crystal & space group & case & measured & functional & result \\
\hline
Fe2CoNi2 & I4mm & - & - & PBEsol & a 2.428 Å; unit-cell parameter c 18.09 Å \\
PbCl2-type tin dichloride & - & O replacing Cl (3-fold site), 1 in 16 & - & rev-vdW-DF2 & a 7.936 Å; lattice parameter b 4.367 Å; unit-cell parameter c 9.220 Å; mean dopant-site bond length (CN = 3) 2.168 Å; volumetric strain based on volume per atom 1.290 % \\
eta-Hf3N2 & R-3m & - & a = 3.206, c = 23.26 Å (ε, X-ray powder diffraction) & PBE & a 3.218 Å; unit-cell parameter c 23.34 Å \\
MnFeNi & P3m1 & - & - & PBEsol & a 2.428 Å; unit-cell parameter c 5.978 Å \\
rutile titanium(IV) oxide & - & In replacing Ti, under +1.2% of biaxial strain in the (001) plane, 12.5% In & - & PBEsol & a 4.649 Å; unit-cell parameter c 2.982 Å; mean dopant-site bond length (CN = 6) 2.130 Å; volumetric strain based on volume per atom 2.087 % \\
wurtzite AlN & P63mc & Ge substituting for Al, 1 in 18 & - & PBEsol & a 3.126 Å; unit-cell parameter c 5.021 Å; mean dopant-site bond length (CN = 4) 2.004 Å; volumetric strain based on volume per atom 1.587 % \\
demicheleite-(Br) (bismuth thiobromide) & - & Te replacing Br, 25% Te & - & PBE+D3(BJ) & a 8.271 Å; lattice parameter b 4.024 Å; unit-cell parameter c 9.717 Å; mean dopant-site bond length (CN = 2) 3.159 Å; volumetric strain based on volume per atom 0.621 % \\
caesium calcium hydride & R-3m & Y replacing Ca, under -1% of biaxial strain in the (111) plane (on the ordered crystal's own axes), 1 in 7 & - & LDA & a 6.256 Å; unit-cell parameter c 7.754 Å; mean dopant-site bond length (CN = 6) 2.170 Å; volumetric strain based on volume per atom -0.338 % \\